| crystal | symmetry | case | method | remark | result |
|---|---|---|---|---|---|
| GeSeS | P21/c, no. 14 | F dopant on a Se site | r²SCAN+rVV10 with HSE06 band edges | - | emission linewidth at 300 K for hole capture by the -1 charge state 0.40 eV |
| Na2Te2O5 | C2/c | Pr on Na's site, site 8f at 0.17 0.01 0.71 | r²SCAN with HSE06 band edges | further charges may be stable | emission linewidth at 300 K for hole capture by the 0 charge state 0.62 eV |
| ordered SrSe0.75S0.25 | P4/mmm, no. 123 | N dopant on a S site | r²SCAN+rVV10 with HSE06 band edges | - | full width at half maximum of the emission band at 300 K for electron capture at charge 0 0.47 eV |
| lithium orthoniobate | P2/c, no. 13 | interstitial Li | r²SCAN with HSE06 band edges | further charges may be stable | emission linewidth at 300 K for hole capture by the 0 charge state 0.74 eV |